We ran r2SCAN+U on orthorhombic Cr1 Cu1 Ni1 O4 (space group Imma) and found that its formation energy is -1.43 eV per atom. We ran HSE06 on monoclinic Ca1 Eu3 H2 N2 (space group Cm) and found that its computed least direct gap is 0.97 eV. When Ca2IrAgC (space group P4/mmm) is calculated with r²SCAN, the nearest neighbours (Ir–C) is 1.91 Å, the nearest neighbours (Ca–C) is 2.57 Å and the nearest neighbours (Ca–Ag) is 3.20 Å. When trigonal Br2 Gd2 Si1 (space group P-3m1) is calculated with r2SCAN+rVV10 shifted to the HSE06 gap, the computed onset above band gap is 0.30 eV, the onset of direct absorption at 10 per μm is 0.75 eV, the direct absorption at 589 nm is 19 per μm and the efficiency of an ideal solar cell 0.5 μm thick by direct absorption is 6.8 %. When trigonal F6 Rb1 Rh1 Tl1 (space group P312) is calculated with r²SCAN, the electron density of states mass is 9.8 m_e, the effective density of conduction states at 300 K is 7.7e+20 per cm³, the distance to the next conduction band of its spin is 2.30 eV, the hole mass is 22 m_e, the hole density of states mass is 26 m_e and the effective density of valence states at 300 K is 3.3e+21 per cm³. When hexagonal Au1 K4 P2 Rb1 (space group P6<sub>3</sub>/mmc) is calculated with r2SCAN+rVV10, the energy above hull is 0.0 meV/atom, the cohesive energy is 2.41 eV/atom, the density is 3.21 g/cm³ and the formation energy with spin-orbit coupling is -0.484 eV/atom. We ran r²SCAN on tetragonal Ba1 Nd2 O7 Sc2 (space group P4<sub>2</sub>/mnm) and found that its electrons per atom (filled shells, O 2p) is 5.0 and its band centre from the valence band top (filled shells, O 2p) is -1.49 eV. When monoclinic Ba1 Te6 U1 (space group P2<sub>1</sub>/c) is calculated with r2SCAN+rVV10, the field gradient Vzz (Ba) is 6.29 ×10²¹ V/m², the field gradient's asymmetry (Ba) is 0.58, the quadrupole coupling size (Ba) is 35.9 MHz and the highest NQR line (Ba) is 18.9 MHz. We ran r2SCAN+U shifted to the HSE06 gap on orthorhombic Ce1 F6 La1 (space group Amm2) and found that its refractive index at long wavelengths is 1.59, its electronic permittivity is 2.53, its refractive index at 589 nm is 1.60, its birefringence at long wavelengths is 0.012, its birefringence at 589 nm is 0.012 and its Abbe number is 99. When tetragonal Au1 Ca4 In3 (space group P4/mmm) is calculated with r²SCAN, the interband ε2 (0.5 eV) is 61, the interband ε2 (0.75 eV) is 24, the interband ε2 (1 eV) is 13, the interband ε2 (1.25 eV) is 13, the interband ε2 (1.5 eV) is 14 and the interband ε2 (2 eV) is 8.0. We ran r²SCAN on hexagonal Cu2 Ga1 Y1 (space group P6<sub>3</sub>/mmc) and found that its reflectance (450 nm) is 40 %, its reflectance (550 nm) is 49 %, its reflectance (633 nm) is 42 % and its reflectance (650 nm) is 38 %. When monoclinic C1 Cs1 O3 (space group P2<sub>1</sub>/c) is calculated with r²SCAN, the hole mass (along b) is 11 m_e and the hole mass (normal to the bc plane) is 16 m_e.